Calculated properties

## Al1 In2 N3 [Cmc2$_1$, no. 36], pressure: 20 GPa
DFT-PBE results
atomic volume: 13 Å³ per atom